We ran harmonic transition-state theory on optB88-vdW//rev-vdW-DF2 on O$_{2}$* dissociation to 2 O* on Ir(211) + 1.6 hfac/nm² (1.82 nm² cell, hfac: hexafluoroacetylacetonate) (remark: the same calculation in rev-vdW-DF2 missed its lab check on clean surfaces' barriers; any barrier to entering the layer is left out) and found that its log₁₀ of the reaction probability per gas-surface collision at 300 °C, without blocking by the layer is 0.0.
When N$_{2}$O* → NO* + N* on Mo(110) already carrying 10.7 × 10¹⁴ O adatoms/cm² (A = 1.12 nm²) is calculated with harmonic transition-state theory on RPBE//rev-vdW-DF2 (remark: the layer has a lower arrangement that the search missed; the barrier may be far too high, as the path may not begin at the reactant's lowest pose; the layer rearranges into a higher form than its reference, and a lower one may exist; the barrier may be far too high, as the top wasn't joined to the reactant; no saddle, as the path falls straight to the products), the log₁₀ of the reaction probability per gas-surface collision at 300 °C, without blocking by the layer is -3.4.
We ran harmonic transition-state theory on rev-vdW-DF2 on the reaction N$_{2}$H$_{4}$* → 2 NH$_{2}$* on Ru(10-15) precovered with 1.8 (EtCp) per nm² (A = 1.69 nm²) (remark: this method missed its lab check on clean surfaces' barriers; any barrier to entering the layer is left out) and found that its log₁₀ of the reaction probability per gas-surface collision at 300 °C, without blocking by the layer is 0.0.
We ran harmonic transition-state theory on rev-vdW-DF2 on the Si$_{2}$Cl$_{6}$* → 2 SiCl$_{3}$* step on the Co/Si-terminated CoSi(100) surface at a precoverage of 2.6 CH$_{2}$CHCH$_{2}$ per nm² (A = 1.17 nm²) (remark: this method missed its lab check on clean surfaces' barriers; may be too fast, as any rise to the separated fragments isn't counted) and found that its log₁₀ of the reaction probability per gas-surface collision at 300 °C, without blocking by the layer is -4.8.
We ran harmonic transition-state theory on rev-vdW-DF2 on the reaction Si$_{3}$H$_{8}$* → SiH$_{3}$SiH$_{2}$* + SiH$_{3}$* on Si-terminated TaSi$_{2}$(10-12) precovered with 7.9 CH$_{3}$O per nm² (A = 1.53 nm²) (remark: this method missed its lab check on clean surfaces' barriers; the layer has a lower arrangement that the search missed; the surface itself rearranges; counts from the reactant's rearranged layer; the top may be too high, as its layer is in a higher form than the reactant's; the search may have missed a lower arrangement of the layer; may include a further rebuilding of the surface; getting through the layer probably has a higher barrier; only an estimate, as no saddle converged) and found that its log₁₀ of the reaction probability per gas-surface collision at 300 °C, without blocking by the layer is -16.5.
We ran harmonic transition-state theory on r2SCAN+rVV10//rev-vdW-DF2 on the reaction RhF6* → RhF5* + F* on Rh(111) precovered with 23.8 B per nm² (1.01 nm² cell) (remark: the same calculation in rev-vdW-DF2 missed its lab check on clean surfaces' barriers; the layer has a lower arrangement that the search missed; the surface itself rearranges; counts from the reactant's rearranged layer; the slab's lower magnetic state isn't used; may be too fast, as any rise to the separated fragments isn't counted) and found that its base-10 logarithm of the reactive sticking coefficient at 300 °C is 0.0.
When H transfer to the surface (SiH$_{3}$CH$_{3}$* → SiH$_{2}$CH$_{3}$* + H*) on the Si-terminated (112) slab of tetragonal WSi$_{2}$ with a preadsorbed W layer of 18.5 atoms nm⁻² (A = 1.24 nm²) is calculated with harmonic transition-state theory on rev-vdW-DF2 (remark: this method missed its lab check on clean surfaces' barriers; the barrier may be far too high, as the path may not begin at the reactant's lowest pose; the layer is metastable; the barrier may be far too high, as the top wasn't joined to the reactant; no saddle, as the path falls straight to the products), the base-10 logarithm of the reactive sticking coefficient at 300 °C is 0.0.
We ran harmonic transition-state theory on rev-vdW-DF2 on the reaction Si$_{2}$H$_{6}$* → SiH$_{3}$SiH$_{2}$* + H* on Ni-terminated δ-Ni$_{2}$Si(100) (axes b < a < c) precovered with 2.9 CH$_{2}$CHCH$_{2}$ per nm² (A = 1.05 nm²) (remark: this method missed its lab check on clean surfaces' barriers; the layer rearranges into a higher form than its reference, and a lower one may exist) and found that its log₁₀ of the reaction probability per gas-surface collision at 300 °C, without blocking by the layer is 0.0.
We ran harmonic transition-state theory on rev-vdW-DF2 on the reaction AlH3(N(CH3)3)* → AlH2(N(CH3)3)* + H* on Al-terminated Al3Ta(110) precovered with 7.2 Cl per nm² (A = 1.4 nm²) (remark: this method missed its lab check on clean surfaces' barriers; the layer has a lower arrangement that the search missed; the surface itself rearranges; may include a further rebuilding of the surface; may be too fast, as any rise to the separated fragments isn't counted) and found that its log₁₀ of the reaction probability per gas-surface collision at 300 °C, without blocking by the layer is 0.0.
When the reaction SiH3N(CH3)2* → N(CH3)2* + SiH3* on Ru/Si-terminated CsCl-type RuSi(110) precovered with 6.2 CO per nm² (A = 0.97 nm²) is calculated with harmonic transition-state theory on r2SCAN+rVV10//rev-vdW-DF2 (remark: the same calculation in rev-vdW-DF2 missed its lab check on clean surfaces' barriers; the surface itself rearranges; no saddle was found on the path; may be too fast, as any rise to the separated fragments isn't counted), the log₁₀ of the reaction probability per gas-surface collision at 300 °C, without blocking by the layer is 0.0.
We ran harmonic transition-state theory on rev-vdW-DF2 on HI* → H* + I*, CoAl(110), Al/Co-terminated, 3.3 I·nm⁻² pre-adsorbed (A = 0.91 nm²) (remark: this method missed its lab check on clean surfaces' barriers; any barrier to entering the layer is left out; the saddle is mainly another motion than the bond's breaking) and found that its log₁₀ of the reaction probability per gas-surface collision at 300 °C, without blocking by the layer is 0.0.
We ran harmonic transition-state theory on optB88-vdW//rev-vdW-DF2 on the reaction Co(CH2CHCH2)(CO)3* → Co(CH2CHCH2)(CO)2* + CO* on Si-terminated CoSi2(111) precovered with 2.7 N(CH3)2 per nm² (1.49 nm² cell) (remark: the same calculation in rev-vdW-DF2 missed its lab check on clean surfaces' barriers; the path may rise further; any barrier to entering the layer is left out; only an estimate, as no saddle converged; may be too fast, as any rise to the separated fragments isn't counted) and found that its log₁₀ of the reaction probability per gas-surface collision at 300 °C, without blocking by the layer is -1.7.
When the reaction Si3H8* → SiH3SiHSiH3* + H* on Si-terminated tetragonal MoSi2(112) precovered with 8.1 Cl per nm² (1.24 nm² cell) is calculated with harmonic transition-state theory on optB88-vdW//rev-vdW-DF2 (remark: the same calculation in rev-vdW-DF2 missed its lab check on clean surfaces' barriers; the layer has a lower arrangement that the search missed; the surface itself rearranges; the layer rearranges into a higher form than its reference, and a lower one may exist; may include a further rebuilding of the surface), the log₁₀ of the reaction probability per gas-surface collision at 300 °C, without blocking by the layer is -16.9.
We ran harmonic transition-state theory on RPBE//rev-vdW-DF2 on Si$_{2}$Cl$_{6}$* → SiCl$_{2}$SiCl$_{3}$* + Cl* on Si-terminated C54-TiSi$_{2}$(111) with preadsorbed N(CH$_{3}$)$_{2}$ at 3.7 nm⁻² (A = 1.36 nm²) (remark: the barrier may be too low, as DFT didn't follow the whole path; may be too fast, as any rise to the separated fragments isn't counted) and found that its log₁₀ of the reaction probability per gas-surface collision at 300 °C, without blocking by the layer is -15.5.
When the reaction Al(C2H5)2(EtCp)* → Al(C2H5)(EtCp)* + C2H5* on Al-terminated NiAl(100) is calculated with harmonic transition-state theory on r2SCAN+rVV10//rev-vdW-DF2 (remark: the same calculation in rev-vdW-DF2 missed its lab check on barriers), the base-10 logarithm of the reactive sticking coefficient at 300 °C is 0.0.
When the surface reaction cyclo[C(CH$_{3}$)(SiI$_{3}$)CHCHCHCH]* → (MeCp)* + SiI$_{3}$* over Si-terminated HfSi(210), axis setting b < c < a is calculated with harmonic transition-state theory on optB88-vdW//rev-vdW-DF2 (remark: the same calculation in rev-vdW-DF2 missed its lab check on barriers; it probably has a faster way to split; further bonds break past the saddle), the base-10 logarithm of the reactive sticking coefficient at 300 °C is 0.0.
We ran harmonic transition-state theory on rev-vdW-DF2 on the reaction AlH3(N(CH3)3)* → AlH3* + N(CH3)3* on Al-terminated γ-TiAl(110) precovered with 3.7 CH3CH(CH3)O per nm² (1.37 nm² cell) (remark: this method missed its lab check on clean surfaces' barriers; the layer rearranges into a higher form than its reference, and a lower one may exist; the search may have missed a lower arrangement of the layer; the barrier may be far too high, as the top wasn't joined to the reactant; no saddle, as the path falls straight to the products; may be too fast, as any rise to the separated fragments isn't counted) and found that its log₁₀ of the reaction probability per gas-surface collision at 300 °C, without blocking by the layer is -5.7.
When the surface reaction Si$_{3}$H$_{8}$(a) → SiH$_{3}$SiH$_{2}$(a) + SiH$_{3}$(a) on Si-terminated Mo$_{3}$Si(110) with F preadsorbed at 14.8 atoms nm⁻² (A = 1.35 nm²) is calculated with harmonic transition-state theory on optB88-vdW//rev-vdW-DF2 (remark: the same calculation in rev-vdW-DF2 missed its lab check on clean surfaces' barriers; the layer has a lower arrangement that the search missed; the surface itself rearranges; counts from the reactant's rearranged layer; the top may be too high, as its layer is in a higher form than the reactant's; may include a further rebuilding of the surface; the barrier may be too low, as DFT didn't follow the whole path; an earlier saddle may be higher), the log₁₀ of the reaction probability per gas-surface collision at 300 °C, without blocking by the layer is -29.9.
When the decomposition of Si$_{3}$H$_{8}$* to SiH$_{3}$SiHSiH$_{3}$* + H* over Ni/Si-terminated NiSi(111) in the presence of preadsorbed atomic chlorine (6.9 atoms/nm²) (A = 1.16 nm²) is calculated with harmonic transition-state theory on optB88-vdW//rev-vdW-DF2 (remark: the same calculation in rev-vdW-DF2 missed its lab check on clean surfaces' barriers; no saddle was found on the path), the log₁₀ of the reaction probability per gas-surface collision at 300 °C, without blocking by the layer is -9.2.